{"formula": "monoclinic Ti5TaO12", "sg": "C2/m", "xc": "r2SCAN+U", "ratio of bulk modulus to shear modulus": 2.00, "longitudinal sound velocity vL [km s⁻¹]": 8.57, "transverse acoustic velocity [km s⁻¹]": 4.70, "average speed of sound [km s⁻¹]": 5.24, "θ_Debye [K]": 707, "κL,min [W/m-K]": 2.1}
{"formula": "La2FeGeO6", "sg": "P-1", "xc": "r2SCAN+U", "ratio of bulk modulus to shear modulus": 2.74, "longitudinal sound velocity vL [km s⁻¹]": 5.96, "transverse acoustic velocity [km s⁻¹]": 2.95, "average speed of sound [km s⁻¹]": 3.32, "θ_Debye [K]": 430, "κL,min [W/m-K]": 1.3}